Simulation summary

## Mn2ZnO6 [P-31m], (11-20) surface, 9.6 Å film
vdW-DF-cx results
work function φ: 6.38 eV

## ordered Cu$_{2}$HgGeTe$_{3.5}$S$_{0.5}$ [P1, no. 1]
r²SCAN results
energy relative to the composition-weighted average of Cu$_{2}$HgGeS$_{4}$ and Cu$_{2}$HgGeTe$_{4}$ in their Pmn21 forms: 12.75 meV atom⁻¹

## TiMo$_{2}$S$_{3}$Se$_{3}$ [Cm, no. 8]
rVV10 results
remark: doubtful: the gap is so narrow that the bands may be crossed or inverted
calculated band gap: 0.07 eV

## ordered YSn$_{1.5}$Si$_{0.5}$ [C222$_{1}$, no. 20]
GGA-PBEsol results
DOS near E$_{F}$ (about ±0.4 eV): 0.451 states/eV per atom
highest phonon frequency at q = 0 for the cell used in the calculation: 310.7 1/cm

## CaB$_{2}$NbO$_{6}$ [R$\bar{3}$, no. 148], neutral missing Nb atom ($\mathrm{v_{Nb}}$), supercell of 40 atoms
r2SCAN-L results
DOS near E$_{F}$ (about ±0.4 eV): 0.294 states/eV per atom

## Nb$_{3}$S$_{4}$ [P6$_{3}$/m, no. 176], B substituting for S ($\mathrm{B_{S}}$) (6-fold site), 1 out of 16
HSEsol results
DOS near E$_{F}$ (about ±0.4 eV): 0.303 states/eV per atom

## LiCaGaF6 [P312], neutral F vacancy, 27-atom cell
GGA-PBEsol results
net spin magnetisation per cell: 1 μ_B
maximum spin magnetic moment on a single atom: 0.165 μ_B

## Sc4ZnN3 [P63/mmc], C substituting for N (site 2 of 2), 5.56% C
rVV10 results
DOS near E$_{F}$ (about ±0.4 eV): 0.420 states/eV per atom

## Cu$_{2}$SnCl$_{6}$ [R3, no. 146], Pb substituting for Cu ($\mathrm{Pb_{Cu}}$) (site 2 of 2), 1 out of 8
HSE06+D3(BJ) results
calculated widest band gap in the vicinity of the Fermi level: 1.870 eV
net spin magnetisation per cell: 1 μ_B
maximum spin magnetic moment on a single atom: 0.309 μ_B

## Ta$_{3}$WC$_{3}$ [R3m, no. 160], neutral W self-interstitial ($\mathrm{W_{i}}$), 28-atom supercell, referenced to the pure elements
r²SCAN results
remark: doubtful
E$_{f}$: 9.68 eV

## Y2Ni3InGe4 [P-4m2]
HSE12 results
DOS near E$_{F}$ (about ±0.4 eV): 0.267 states/eV per atom

## Ca$_{3}$Ir$_{2}$Ge$_{4}$ [C2/m, no. 12], (010) facet, 8.6 Å thick film
r²SCAN results
specific surface energy: 1.03 J m⁻²

## Co$_{3}$Pt$_{5}$ [Cmmm, no. 65]
r²SCAN results
maximum spin magnetic moment on a single atom: 2.236 μ_B

## Ti$_{3}$VAl$_{2}$C$_{2}$ [P$\bar{3}$m1, no. 164], B substituting for C ($\mathrm{B_{C}}$) (site 2 of 3), doped with 25% boron
LDA results
DOS near E$_{F}$ (about ±0.4 eV): 0.482 states/eV per atom

## ZrPtSi [P$\bar{6}$2m, no. 189], (10$\bar{1}$0) facet, 3.8 Å thick film
r2SCAN+D3(BJ) results
remark: doubtful: it includes the strain energy of another functional's geometry
specific surface energy: 2.49 J m⁻²

## ordered InSe$_{0.5}$S$_{0.5}$ [Pmn2$_{1}$, no. 31], nanosheet, number of layers: 3
LDA results
IP: 5.88 eV

## AgAuTe [C2/m], (001) surface, 22.2 Å film
LDA results
DOS near E$_{F}$ (about ±0.2 eV): 0.172 states/eV per atom

## ZrNi$_{4}$In [F$\bar{4}$3m, no. 216], Co substituting for Ni ($\mathrm{Co_{Ni}}$), 1 out of 16
r²SCAN results
DOS near E$_{F}$ (about ±0.4 eV): 0.819 states/eV per atom

## ordered MoS$_{0.5}$Te$_{1.5}$ [Pm, no. 6]
revTPSS results
DOS near E$_{F}$ (about ±0.4 eV): 0.349 states/eV per atom

## VTaC$_{2}$ [C2/m, no. 12]
PET-MAD-S 1.6 (machine-learned potential) results
remark: without LO-TO splitting
ω$_{max}$(Γ): 710 1/cm

## LiGaSeS [I2$_{1}$2$_{1}$2$_{1}$, no. 24]
LDA results
calculated band gap: 2.39 eV

## ordered In$_{0.6}$Al$_{0.4}$As$_{0.2}$Sb$_{0.8}$ [C2, no. 5]
r²SCAN results
CBM effective mass: 0.05 m₀

## avogadrite (KBF$_{4}$) [Pnma, no. 62]
HSE06 results
formation energy per atom: -3.17 eV/atom
experimental value: formation enthalpy -1887 kJ/mol (single crystal, 298 K, reaction calorimetry)

## Cs2Rb2OBr2 [I4/mmm]
HSE06 results
volume per atom: 39.9 Å³ per atom